First-principles data

CaSn3 (100) surface (space group Pm-3m), outermost layer half a plane of Sn, subsurface CaSn
functional: DFT (r2SCAN)
displacement of surface tin atoms away from the middle of the slab: -0.12 Å

Li16Ta2ON8 (10-14) surface (space group R-3), outermost layer Li2N, subsurface Li, from the bulk band edges
functional: hybrid DFT (HSE06)
electron affinity χ: -0.05 eV

Li2CdSiS4 (space group Pmn21), indium on the cadmium site (In(Cd)), in the growth that favours it most
functional: r²SCAN with HSE06 band edges
formation energy (charge +1, Fermi level at VBM): -2.04 eV
formation energy (charge 0, Fermi level at VBM): 0.80 eV
formation energy (charge -1, Fermi level at VBM): 3.73 eV

Tm6ReO12 (space group R-3), (14-50) surface, ending in Tm2O2 (out of Tm6ReO8) over 2 O, Tm4ReO6 (out of Tm6ReO8) and 2 O
functional: DFT (r2SCAN)
remark: 4f moments left out
atom-projected moment m of the Re atoms closest to the surface: 0.28 Bohr magnetons